First-principles data

## La2O3(0001) (hexagonal, hydroxylated, 10.0 OH/nm²), reaction O-H* + Ru(dmbd)(CO)3 → O-Ru(CO)3(dmbd·H)* (Ru(dmbd)(CO)3 = tricarbonyl(2,3-dimethylbutadiene)ruthenium), in-plane cell area 1.20 nm²
rev-vdW-DF2//r²SCAN+rVV10 results
remark: not checked against measurements; other bonds change too; the slab has a lower form; the surface has many forms, and lower ones may exist
energy of the adsorbed products relative to the separated reactants: 0.62 eV

## amorphous HfO2 slab terminated by 6.7 F per nm², reaction Mo(CO)6 → Mo(CO)5* + CO, in-plane cell area 1.19 nm²
r²SCAN+rVV10 results
remark: not checked against measurements; one patch of a glass that a learned potential made; the slab has a lower form
energy of the adsorbed products relative to the separated reactants: 0.01 eV
reaction energy between isolated reactants and isolated products: 0.45 eV
overall reaction energy, separated reactants to separated products (annealed surface): 0.34 eV
energy required to desorb the gaseous product: 0.44 eV

## native cobalt oxide, modelled as wurtzite CoO(0001) with 5.7 bridging OH/nm², reaction [C6H6N]* + Ru(EtCp)2 → EtCp* + [C6H6N]Ru(EtCp) (Ru(EtCp)2 = bis(ethylcyclopentadienyl)ruthenium) at a full inhibitor layer of aniline (bound by aniline + OH* → C6H6N* + H2O; 3.6 per nm²), less one molecule per cell,, in-plane cell area 1.40 nm²
rev-vdW-DF2//r²SCAN+rVV10 results
remark: not checked against measurements; this method nearly closes the oxide's gap
reaction energy between isolated reactants and isolated products: 2.54 eV

## amorphous MoO3 with 4.1 OH per nm² (a model of molybdenum's native oxide), reaction Ru(tmm)(CO)3 → Ru(tmm)(CO)2* + CO (Ru(tmm)(CO)3 = tricarbonyl(trimethylenemethane)ruthenium) at a full inhibitor layer of butanethiol (bound by BuSH + OH* → C4H9S* + H2O; 4.1 per nm²), less one molecule per cell,, 1.46 nm² cell
r²SCAN+rVV10 results
remark: not checked against measurements; one patch of a glass that a learned potential made
energy of the adsorbed products relative to the separated reactants: 1.10 eV
reaction energy between isolated reactants and isolated products: 1.27 eV

## clean (111) surface of copper, reaction Hf(MeCp)2Me2 → Hf(MeCp)2Me* + Me* (Hf(MeCp)2Me2 = dimethylbis(methylcyclopentadienyl)hafnium) at a full inhibitor layer of butanethiol (bound by BuSH → C4H9S* + ½ H2; 6.1 per nm²), less one molecule per cell,, in-plane cell area 1.48 nm²
r²SCAN+rVV10 results
remark: not checked against measurements; a product has no bond to the surface, and might desorb; a surface atom is drawn up, over an unknown barrier; the inhibitors move aside, over an unknown barrier
energy of the adsorbed products relative to the separated reactants: 1.71 eV

## amorphous Si2N2O functionalized with NH2 at 1.7/nm², OH at 3.4/nm² and NH at 3.4/nm², reaction O-H* + Ru(PhEt)(Et-chd) → O-Ru(PhEt)(Et-chd·H)* (Ru(PhEt)(Et-chd) = (1-ethyl-1,4-cyclohexadiene)(ethylbenzene)ruthenium), in-plane cell area 1.18 nm²
optB88-vdW//r²SCAN+rVV10 results
remark: not checked against measurements; its edge-sharing tetrahedra may be unusually reactive; one patch of a glass that a learned potential made; the slab has a lower form
energy of the adsorbed products relative to the separated reactants: -0.68 eV

## clean (110) surface of tungsten, reaction WF6 → WF5* + F* at a full inhibitor layer of acetylacetone (enol) (bound by Hacac → C5H7O2* + ½ H2; 2.7 per nm²), less one molecule per cell,, in-plane cell area 1.48 nm²
r²SCAN+rVV10 results
remark: not checked against measurements
energy of the adsorbed products relative to the separated reactants: -4.29 eV

## amorphous Al2O3 with 7.2 OH/nm², reaction WOCl4 → WOCl3* + Cl* at a full inhibitor layer of aniline (bound by aniline + OH* → C6H6N* + H2O; 4.5 per nm²), less one molecule per cell,, in-plane cell area 1.11 nm²
HSE06-D3(BJ)//r²SCAN+rVV10 results
remark: not checked against measurements; one patch of a glass that a learned potential made; the slab has a lower form
energy of the adsorbed products relative to the separated reactants: 1.13 eV

## (NH2 + H)/Si(100)-(2×1) (1 NH2 and 1 H per dimer, all NH2 on the same side of the row), reaction [C4H9S]* + Ru(EtCp)2 → EtCp* + [C4H9S]Ru(EtCp) (Ru(EtCp)2 = bis(ethylcyclopentadienyl)ruthenium) at a full inhibitor layer of butanethiol (bound by BuSH + NH2* → C4H9S* + NH3; 3.4 per nm²), less one molecule per cell,, in-plane cell area 1.18 nm²
optB88-vdW//r²SCAN+rVV10 results
remark: not checked against measurements
reaction energy between isolated reactants and isolated products: 2.21 eV

## bare TiN(100) surface, reaction [C11H19O2]* + Mo(CO)6 → [C11H19O2]Mo(CO)5* + CO at a full inhibitor layer of 2,2,6,6-tetramethyl-3,5-heptanedione (enol) (bound by Hthd → C11H19O2* + ½ H2; 1.7 per nm²), in-plane cell area 1.78 nm²
rev-vdW-DF2//r²SCAN+rVV10 results
remark: not checked against measurements
reaction energy between isolated reactants and isolated products: 1.63 eV

## 2×1 reconstruction of the Si0.5Ge0.5 (100) surface terminated with one chlorine per dimerized atom, reaction PH2(tBu) → PH(tBu)* + H* (PH2(tBu) = (tert-butyl)phosphine), in-plane cell area 1.22 nm²
rev-vdW-DF2//r²SCAN+rVV10 results
remark: not checked against measurements; one random arrangement of the alloy
energy of the adsorbed products relative to the separated reactants: 0.28 eV

## bare cubic TaN(100), distorted, reaction Hf(NMe2)4 → C8H23HfN4* + H* (by C-H scission, with the H going to the surface's N; Hf(NMe2)4 = tetrakis(dimethylamido)hafnium), in-plane cell area 1.54 nm²
r²SCAN+rVV10 results
remark: not checked against measurements; a structure isn't fully relaxed; the ideal slab's distortion is peculiar to this cell
energy of the adsorbed products relative to the separated reactants: -3.10 eV

## clean (0001) surface of ruthenium, reaction MoOCl4 → MoOCl3* + Cl*, in-plane cell area 1.01 nm²
rev-vdW-DF2//r²SCAN+rVV10 results
remark: not checked against measurements
energy of the adsorbed products relative to the separated reactants: -4.95 eV

## SiO2(101) (α-cristobalite, 4.9 Si-H/nm²), reaction Si-H* + RuO4 → Si-(RuO4·H)*, in-plane cell area 1.63 nm²
HSE06-D3(BJ)//r²SCAN+rVV10 results
remark: not checked against measurements
energy of the adsorbed products relative to the separated reactants: -4.00 eV

## amorphous Ta2O5 with 4.7 OH/nm², reaction Mo(MeCp)(CO)2(NO) → Mo(CO)2(NO)* + MeCp* (Mo(MeCp)(CO)2(NO) = dicarbonyl(methylcyclopentadienyl)(nitrosyl)molybdenum), in-plane cell area 1.27 nm²
optB88-vdW//r²SCAN+rVV10 results
remark: not checked against measurements; one patch of a glass that a learned potential made; the slab has a lower form
ΔE_rxn (separated reactants → adsorbed products, surface annealed): -0.47 eV

## clean (0001) surface of cobalt, reaction Hf(OiPr)4 → C12H27HfO4* + H* (by C-H scission; Hf(OiPr)4 = tetraisopropoxohafnium), in-plane cell area 1.47 nm²
r²SCAN+rVV10 results
remark: not checked against measurements
energy of the adsorbed products relative to the separated reactants: -2.15 eV

## bare Mo(110), reaction MoO2Cl2 → MoOCl2* + O* at a full inhibitor layer of pyridine (bound by pyridine → C5H4N* + ½ H2; 4.6 per nm²), 1.54 nm² cell
optB88-vdW//r²SCAN+rVV10 results
remark: not checked against measurements; other bonds change too; the inhibitors move aside, over an unknown barrier
energy of the adsorbed products relative to the separated reactants: -2.58 eV

## amorphous WO3 with 4.1 OH per nm² (a model of tungsten's native oxide), carrying the product of O-H* + Ru(acac)2(CO)2 → O-Ru(acac)(CO)2* + Hacac, reaction Ru(acac)(CO)2* + H2 → RuH(CO)2* + Hacac, in-plane cell area 1.46 nm²
rev-vdW-DF2//r²SCAN+rVV10 results
remark: not checked against measurements; one patch of a glass that a learned potential made; the precursor's own reaction is doubtful
energy of the adsorbed products relative to the separated reactants: 0.16 eV
reaction energy between isolated reactants and isolated products: 0.60 eV
energy required to desorb the gaseous product: 0.44 eV

## amorphous Si3N4 with 4.3 × 10¹⁴ F/cm² and 4.3 × 10¹⁴ NH/cm², reaction Hf(MeCp)2Me(OMe) → Hf(MeCp)2(OMe)* + Me* (opening one of the surface's Si-N bonds; Hf(MeCp)2Me(OMe) = methoxo(methyl)bis(methylcyclopentadienyl)hafnium), in-plane cell area 1.16 nm²
HSE06-D3(BJ)//r²SCAN+rVV10 results
remark: not checked against measurements; its edge-sharing tetrahedra may be unusually reactive; one patch of a glass that a learned potential made; the slab has a lower form
energy of the adsorbed products relative to the separated reactants: -1.32 eV

## Cu2O(100) with 5.6 bridging OH per nm² (a model of copper's native oxide), carrying the product of O-H* + Mo(NtBu)2(NMe2)2 → O-Mo(NtBu)2(NMe2)* + HNMe2, reaction Mo(NtBu)2(NMe2)* + H2 → MoH(NtBu)(NHtBu)(NMe2)*, in-plane cell area 1.43 nm²
optB88-vdW//r²SCAN+rVV10 results
remark: not checked against measurements
energy of the adsorbed products relative to the separated reactants: 0.34 eV

## hydroxylated monoclinic ZrO2(-111), with 4.5 bridging OH per nm², carrying the product of O-H* + MoCp2H2 → O-MoH2(C5H5)* + CpH, reaction MoH2(C5H5)* + H2 → MoH3(C5H5)* + H* (with that H on an atom that held the fragment), 1.33 nm² cell
optB88-vdW//r²SCAN+rVV10 results
remark: not checked against measurements
energy of the adsorbed products relative to the separated reactants: -0.40 eV